Task: estimate the RPBE on r2SCAN geometries result for vacancy-mediated nickel diffusion in cubic zirconium nitride (Fm-3m) (replacing nitrogen, with a nitrogen-site vacancy as its partner) (remark: not checked against measurements; activation energies built on it missed their lab check).
Answer: migration barrier (in all three dimensions) 2.79 eV and top of the highest hop in which the guest moves (above the lowest guest-vacancy pair) 2.48 eV

Task: estimate the ωB97M-V//ωB97X-D3(BJ) result for the gas-phase dissociative ionization e⁻ + GaMe2(O2CH) → GaMe(O2CH)⁺ + CH3 + 2 e⁻ (remark: not checked against measurements).
Answer: thermochemical threshold energy at 0 K 10.00 eV